| Formula | Space group | Method | Remark | Heat of formation [eV/atom] | lab value |
|---|---|---|---|---|---|
| AuZn | Pmma, orthorhombic | r2SCAN | doubtful | -0.2 | AuZn (Pm-3m): formation enthalpy -46.1 kJ/mol, or -0.239 eV/atom (298 K) |
| NiCr | Pmma, orthorhombic | HSE06 | - | 0.7 | - |
| YPdGa2 | R-3m, rhombohedral | MACE-MPA-0 (machine-learned potential) | - | -0.7 | - |
| In6AsPS4 | C2/m, monoclinic | LDA | doubtful: it includes the strain energy of another functional's geometry | -0.4 | - |
| AgH4MoNO4 | I-4, tetragonal | vdW-DF-C09 | - | -1.1 | - |
| Sc4In2AlN7 | R3m, rhombohedral | PET-MAD-S 1.6+D3(BJ) (machine-learned potential) | - | -1.5 | - |
| La2ZnNiSb2 | P-6m2, hexagonal | PET-OMat-S (machine-learned potential) | - | -0.8 | - |
| MgCd2Nd | Fm-3m, cubic | r2SCAN-L | - | -0.4 | - |
| Ba2GeS4 | Ama2 | r2SCAN-L | - | -1.6 | - |
| Ge5SSe2Te2 | R3m | PET-OMAD-S (machine-learned potential) | - | -0.2 | - |
| Au4BC | P4/mmm, tetragonal | PET-OMat-S (machine-learned potential) | - | 1.1 | - |
| SrScIr4 | F-43m, cubic | rev-vdW-DF2 | - | -0.4 | - |
| Cu4SnSb | R-3m | PBEsol | - | 0.1 | - |
| HgZnPb2Bi4 | I-4, tetragonal | r2SCAN | - | 0.1 | - |
| La2Ru4ZnGe3 | P-4m2, tetragonal | optB88-vdW | doubtful: it includes the strain energy of another functional's geometry | -0.5 | - |
| Au2TiSe3 | Imm2 | r2SCAN | - | -0.5 | - |
| Hf2TiS3Se3 | R3, rhombohedral | PBEsol | doubtful: it includes the strain energy of another functional's geometry | -1.4 | - |
| BaAuIn2Si | I4mm, tetragonal | MS2 | - | -0.5 | - |
| ZrMoSi2 | Pmm2, orthorhombic | LDA | doubtful: it includes the strain energy of another functional's geometry | -0.4 | - |
| TiSnGe2O8 | Imm2, orthorhombic | PBEsol | - | -2.0 | - |
| Rb2LiAlF6 | P-3m1, trigonal | LDA | - | -3.4 | - |
| TaCoPtZn | I-4m2 | optB86b-vdW | - | -0.4 | - |
| Cs2LaBiS4 | P2/m, monoclinic | PBEsol | - | -1.4 | - |
| Ta4Si3Ge | C2/m, monoclinic | optB86b-vdW | doubtful: it includes the strain energy of another functional's geometry | -0.2 | - |